Q: What does rev-vdW-DF2 give for the band of the Si-O stretch of OH bonded to Si (mixed with the Si-O stretch of O bonded to Ru and Si; the higher in wavenumber of 2 such; one mode per cell) at the reacting site after the step O-H* + O-Ru(EtCp)* → (O)2Ru* + EtCpH (earlier: Ru(EtCp)(dmpd) binds at O-H and loses dmpd as Hdmpd; dmpd = 2,4-dimethylpentadienyl) on amorphous SiO2 with 4.1 OH per nm² (1.5 nm² cell) (remark: one small patch, and a learned potential made the glass; the product may have lower forms)?
A: The average bond length for the stretching mode is 1.622 Å.

Q: What does rev-vdW-DF2 give for the band of the C-C stretch of CH bonded to two C (mixed with the bend of CH bonded to two C; the 3rd highest in wavenumber of 4 such; one mode per cell) at the reacting site after the step Si-H* + SiPh(OMe)3 → Si-SiPh(OMe)2* + MeOH on 2×1-reconstructed (100) face of silicon with one hydrogen atom chemisorbed on every dimer atom (computational cell 1.2 nm² in area) (remark: the product may have lower forms)?
A: The average bond length for the stretching mode is 1.404 Å.

Q: What does rev-vdW-DF2 give for the band of the antisymmetric Si-C stretch of CH3 bonded to Ru and Si (one mode per cell) at the reacting site after the step SiHMe3 → SiMe3* + H* on clean Ru(0001) surface (computational cell 1.0 nm² in area) (remark: the product may have lower forms)?
A: The average bond length for the stretching mode is 1.934 Å.

Q: What does r²SCAN+rVV10 give for the band of the Hf-O stretch of O bonded to Hf and Mo (mixed with the antisymmetric Hf-N stretch of NH bonded to two Hf and Mo; the higher in wavenumber of 2 such; one mode per cell) at the reacting site after the step N-H* + MoO2Cl2 → N-MoO2Cl* + HCl on aminated monoclinic HfO2(001), with 3.8 bridging NH2 and 3.8 bridging OH per nm² (1.1 nm² cell) (remark: the product may have lower forms)?
A: The average bond length for the stretching mode is 2.203 Å and the Cartesian force constant of the bonded pair projected onto the bond axis is 2.0 eV/Å².